Compound & System & Method & Remark & Substrate work function before coating [eV] \\
\hline
bare Pt(111) & ordered monolayer of the carboxylic acid C12H25NO2 (R-COOH → RCOO* + ½ H2, R = 11-aminoundecyl), 4.28 molecules per nm², 2 per cell & optB88-vdW on rev-vdW-DF2 geometries & not checked against measurements; noisy by about 0.05 eV & 5.99 \\
clean palladium (111) surface & ordered monolayer of the thiol C8H18S (R-SH → RS* + ½ H2, R = octyl), coverage 5.09 molecules nm⁻², 1 per surface cell & optB88-vdW on rev-vdW-DF2 geometries & not checked against measurements; r2SCAN+rVV10's magnetism here may be an artefact; noisy by about 0.05 eV & 5.59 \\